DFT results

| compound | space group | case | functional | remark | result |
|---|---|---|---|---|---|
| silicon dioxide (SiO2) | - | Si knock-on, low-quartz structure, supercell of 180 atoms at 0 K, struck atom bound to 4 O and launched with 32.6 eV along [-0.41 0.18 0.24 -1], 51° from the vector to a bonded atom, O at forward distance 1.1 Å and lateral offset 1.2 Å, one simulation | r2SCAN molecular dynamics | - | distance of the struck atom from its site (at 3.76 fs) 0.55 Å; distance of the struck atom from its site (at 5.31 fs) 0.75 Å; distance of the struck atom from its site (at 7.77 fs) 1.06 Å; distance of the struck atom from its site (at 11.35 fs) 1.48 Å; distance of the struck atom from its site (at 16.16 fs) 1.99 Å; distance of the struck atom from its site (at 25.31 fs) 2.74 Å |
| homogeneous gas reaction in which SiBr4 and SiH2Cl2 swap ligands to yield SiHBr3 and SiHBrCl2 | - | - | ωB97M-V//ωB97X-D3(BJ) | - | Eckart tunneling factor at the highest transition state (100 °C) 1; Eckart tunneling factor at the highest transition state (200 °C) 1; Eckart tunneling factor at the highest transition state (300 °C) 1; Eckart tunneling factor at the highest transition state (400 °C) 1 |
| hydroxylated monoclinic ZrO2(001), with 7.5 bridging OH per nm² | - | surface Zr atom (bonded to 6 O, and to O of the adsorbate; 1.1 Å below the adsorbate-free surface's top heavy atom) beside the adsorbed product of the step O-Hf(C5H5)(NMe2)2* + H2O → O-Hf(C5H5)(NMe2)(OH)* + HNMe2 (earlier: HfCp(NMe2)3 binds at O-H and loses NMe2 as HNMe2), coverage 0.93 per nm² | HSE06 ΔSCF on r2SCAN+rVV10 geometries | its lab check passed, but had no case like this; its calibration, in a metal, may not carry over; the product may have lower forms; less sure, as electrons probably drifted into a level that the hole pulls down; less sure for a transition metal in a compound | core-level Zr 3d5/2 binding energy (from the vacuum level of the adsorbate-free surface, calibrated to one measured line) 186.48 eV |
| pristine (111) facet of Ir | - | ordered monolayer of the thiol C6H6S (R-SH → RS* + ½ H2, R = phenyl) | rev-vdW-DF2 | this kind of calculation missed its lab check | packing density with the lowest energy per molecule (out of 3.93, 4.49 and 5.24) 3.93 molecules/nm² |
| amorphous Si3N4 with 4.3 NH2 and 4.3 NH per nm² | - | F atom (bonded to Si of the surface) of reacted hexafluorobutadiene (split into C4F5 (on N) and F (on Si)), coverage 0.86 per nm² | HSE06 ΔSCF on r2SCAN+rVV10 geometries | not checked against measurements; one small patch, and a learned potential made the glass; the surface is metastable, as it has a lower form; other products may be lower | core-level F 1s binding-energy shift (relative to F bonded to C in gaseous C4F6, F-C 1.31 Å) -5.21 eV |
| CHF3 adsorbed on bare monoclinic HfO2(001) | - | coverage 0.95 per nm², intact | r2SCAN+rVV10 | the surface is metastable, as it has a lower form; a bond of the surface opens | net Bader charge on the adsorbate -0.01 e; vacuum level shift on adsorption -0.34 eV |
| pristine (10-10) facet of Ru | - | ordered monolayer of the carboxylic acid C5H10O2 (R-COOH → RCOO* + ½ H2, R = butyl) | rev-vdW-DF2 | not checked against measurements; a small difference, which magnifies errors | reaction energy per added molecule (on going from 3.49 to 4.36 per nm², negative if favourable) -2.2 eV |
| CH3CCHC(CH3)O(ads) on CoSi2(110) with Co/Si termination | - | - | RPBE//rev-vdW-DF2 | the same calculation in rev-vdW-DF2 missed its lab check | formation energy (against CH4(g), H2O(g) and H2(g)) 5.63 eV |
| CH3CH2I(a) → CH2CH2I(a) + H(a) on the Mo(110) surface with a preadsorbed iodine density of 5.3 atoms/nm² | - | lateral cell area: 1.12 nm² | harmonic transition-state theory on RPBE//rev-vdW-DF2 | the layer rearranges into a higher form than its reference, and a lower one may exist; the barrier may be too high, as the path starts above the reactants' lowest state; the saddle is mainly another motion than the bond's breaking; further bonds break past the saddle | log10 of the backward rate constant in s⁻¹ (300 °C, per site at unit coverages) 11.4 |
| beta-Ga2O3 | C2/m | In on Ga's site next to Si on Ga's site, charge +1, at a 6-fold site of Ga and a 4-fold site of Ga, C1 symmetry, local vibrational mode: the 3rd highest of 4, mainly a stretch of O-Si | HSE06 at r2SCAN's lattice | its lab check passed, but had no case like this | harmonic wavenumber 868 cm-1 |
| GaN(0001) carrying 0.75 F per outermost Ga atom, with 3.8 N/nm² each replaced by 3 F | - | reaction N(surface) + 3/2 F2(g) → 3 F(surface) + 1/2 N2(g), A = 1.05 nm² per surface cell | r2SCAN+rVV10 | not checked against measurements; a rebuilt layer, which a real surface needn't reach; the polar slab has an unscreened field | mean reaction energy (from zero up to this coverage) -10.40 eV |
| tantalum mononitride (TaN) | Fm-3m, No. 225 | freestanding NW (wire axis ∥ [110], D = 1.02 nm), Ta12N12 per period, 24 atoms in total | DFT-r2SCAN | not checked against measurements; magnetic here, unlike the bulk, perhaps spuriously | excess energy over the bulk crystal (0 K) 0.409 eV/atom; excess energy per nominal surface area (0 K) 1.57 J/m² |
| molybdenum monocarbide (MoC) | P-6m2, No. 187 | vacancy-assisted Fe migration, replacing carbon, with a carbon-site vacancy as its partner | PBEsol on r2SCAN geometries | not checked against measurements | solute-vacancy binding energy (positive if they attract) 0.32 eV |
| Ta2AlC | P6_3/mmc, No. 194 | interstitial Cl diffusion | r2SCAN+rVV10 on rescaled r2SCAN geometries | not checked against measurements | migration barrier for diffusion within the (001) plane (without zero-point energy) 2.43 eV; migration barrier for diffusion within the (001) plane (with zero-point energy from r2SCAN) 2.41 eV |
| iridium monosilicide (IrSi) | Pnma, No. 62 | freestanding 1.25-nm-thick (101)-oriented thin film, slab of 18 atomic planes cleaved to leave Ir 0.21 Å above the underlying Si plane on each face, conduction along [10-1] at 300 K | PBEsol on rescaled r2SCAN geometries | not checked against measurements; functionals differ widely on its moments | ballistic conductance per width (Fermi level shifted by -0.2 eV) 5.86 G₀/nm; ballistic conductance per width (Fermi level shifted by -0.1 eV) 4.94 G₀/nm; ballistic conductance per width (Fermi level shifted by +0.1 eV) 3.36 G₀/nm; ballistic conductance per width (Fermi level shifted by +0.2 eV) 3.42 G₀/nm |
| amorphous In-Ga-O with In:Ga = 3:1 | - | In atom (bonded to 4 O; 3.26 Å from the defect) at an O vacancy holding two H (charge +2; as one H on metal and a hydroxyl; the missing O was bonded to 2 In and 2 Ga; nearest metals Ga at 1.8 Å, In at 2.4 Å, Ga at 2.4 Å, In at 2.4 Å and Ga at 3.4 Å) | DFT-r2SCAN | such values missed their lab check, which had only other elements; a learned potential made the glass | quadrupole coupling C_Q of ¹¹⁵In 158 MHz; field-gradient asymmetry η 0.89 |